Simulation summary

- yttrium rhodium aluminum germanide (Y₂RhAl₄Ge₂) (I4/mmm, No. 139), (1 0 1) facet, 8.1 Å slab: LDA near-Fermi-level density of states (DOS, window half-width ≈ 0.2 eV) 0.617 states/eV per atom
- intermetallic Mg₄Pt₂PdIn (C2/m, No. 12): GGA-PBEsol mean atomic volume 17 A^3/atom
- PdNi4In (F-43m): r²SCAN length of lattice vector a 6.715 angstrom
- V₂LaSi₂C (P4/mmm, No. 123), neutral C vacancy defect (Va_C), 24-atom cell, chemical potentials of the pure elements: GGA-PBEsol defect formation energy 1.3 eV